DFT results

At the r²SCAN+rVV10 level, iodoethane adsorbed on methylated amorphous SiO2 (a model of SiOCH), with 2.8 Si-CH3 and 1.4 OH per nm² (1.45 nm² cell) (remark: one patch of a glass that a learned potential made; the slab may have a lower form) shows a change in the cell's dipole moment on adsorption (positive if its positive end points outward) of -0.20 e Å, an adsorption-energy ZPE correction of 0.03 eV and a ΔS_ads^harm at 250 °C, 1 bar of -162 J/(mol K).
According to r²SCAN+rVV10, dichlorobis(cyclopentadienyl)hafnium adsorbed on bare Cu(111) (0.88 nm² cell) has a change in the cell's dipole moment on adsorption (positive if its positive end points outward) of 0.46 e Å, an adsorption-induced work function change of -0.94 eV, an adsorption-energy ZPE correction of -0.01 eV and a ΔS_ads^harm at 250 °C, 1 bar of -180 J/(mol K).
At the r²SCAN+rVV10 level, (benzene)(1,3-cyclohexadiene)ruthenium adsorbed on pristine Ru(0001) (1.01 nm² of surface per supercell) (remark: crowded by its periodic images; the adsorbed molecule has a nearly broken bond) shows a change in the cell's dipole moment on adsorption (positive if its positive end points outward) of 0.83 e Å, an adsorption-induced work function change of -1.53 eV, an adsorption-energy ZPE correction of -0.16 eV and a ΔS_ads^harm at 250 °C, 1 bar of -228 J/(mol K).
At the r²SCAN+rVV10 level, (cyclopentadienyl)tris(dimethylamido)hafnium adsorbed on pristine Co(0001) (0.84 nm² of surface per supercell) (remark: crowded by its periodic images) shows a change in the cell's dipole moment on adsorption (positive if its positive end points outward) of 0.92 e Å, an adsorption-induced work function change of -1.96 eV, an adsorption-energy ZPE correction of 0.05 eV and a ΔS_ads^harm at 250 °C, 1 bar of -282 J/(mol K).
According to r²SCAN+rVV10, ethanol adsorbed on β-phase Si3N4(0001) covered by 6.0 OH and 6.0 NH per nm² (1.50 nm² of surface per supercell) (remark: the slab has a lower form) has a change in the cell's dipole moment on adsorption (positive if its positive end points outward) of 0.59 e Å, an adsorption-energy ZPE correction of 0.06 eV and a ΔS_ads^harm at 250 °C, 1 bar of -161 J/(mol K).
At the r²SCAN+rVV10 level, bis(cyclopentadienyl)dimethylhafnium adsorbed on TiN(111) with a full monolayer of O at the next-layer N lattice sites and 1/3 ML H bonded to O (0.93 nm² of surface per supercell) shows a change in the cell's dipole moment on adsorption (positive if its positive end points outward) of 0.01 e Å, an adsorption-induced work function change of -0.02 eV, an adsorption-energy ZPE correction of 0.05 eV and a ΔS_ads^harm at 250 °C, 1 bar of -196 J/(mol K).
According to r²SCAN+rVV10, (1-ethyl-1,4-cyclohexadiene)(ethylbenzene)ruthenium adsorbed on OH-covered Cu2O(100) (5.6 bridging OH per nm²), a model for native Cu oxide (1.43 nm² of surface per supercell) (remark: crowded by its periodic images) has a change in the cell's dipole moment on adsorption (positive if its positive end points outward) of 0.31 e Å, an adsorption-energy ZPE correction of 0.02 eV and a ΔS_ads^harm at 250 °C, 1 bar of -207 J/(mol K).
At the r²SCAN+rVV10 level, butyl(dimethylamino)dimethylsilane adsorbed on pristine W(110) (1.13 nm² of surface per supercell) (remark: crowded by its periodic images) shows a change in the cell's dipole moment on adsorption (positive if its positive end points outward) of 0.97 e Å, an adsorption-induced work function change of -1.54 eV, an adsorption-energy ZPE correction of -0.03 eV and a ΔS_ads^harm at 250 °C, 1 bar of -235 J/(mol K).
At the r²SCAN+rVV10 level, H2O adsorbed on a full inhibitor layer of bis(dimethylamino)dimethylsilane (bound by SiMe2(NMe2)2 + H* → SiC4H12N* + C2H7N; 2.3 per nm²) on hydroxylated ZrO2(-111) in the monoclinic phase, with 4.5 bridging OH/nm² (1.33 nm² of surface per supercell) shows a change in the cell's dipole moment on adsorption (positive if its positive end points outward) of 0.08 e Å, an adsorption-energy ZPE correction of 0.11 eV and a ΔS_ads^harm at 250 °C, 1 bar of -155 J/(mol K).
According to r²SCAN+rVV10, tetrakis(dimethylamido)hafnium adsorbed on bare Mo(110) (1.12 nm² cell) has a change in the cell's dipole moment on adsorption (positive if its positive end points outward) of 1.02 e Å, an adsorption-induced work function change of -1.68 eV, an adsorption-energy ZPE correction of 0.01 eV and a ΔS_ads^harm at 250 °C, 1 bar of -293 J/(mol K).
At the r²SCAN+rVV10 level, benzaldehyde adsorbed on amorphous Al2O3 surface bearing 7.2 OH groups per nm² (1.11 nm² of surface per supercell) (remark: one patch of a glass that a learned potential made; the slab has a lower form) shows a change in the cell's dipole moment on adsorption (positive if its positive end points outward) of 0.48 e Å, an adsorption-energy ZPE correction of 0.05 eV and a ΔS_ads^harm at 250 °C, 1 bar of -186 J/(mol K).
According to r²SCAN+rVV10, Mo(CO)6 adsorbed on amorphous HfO2 with 6.7 OH per nm² (1.19 nm² cell) (remark: one patch of a glass that a learned potential made) has a change in the cell's dipole moment on adsorption (positive if its positive end points outward) of 0.02 e Å, an adsorption-energy ZPE correction of 0.02 eV and a ΔS_ads^harm at 250 °C, 1 bar of -171 J/(mol K).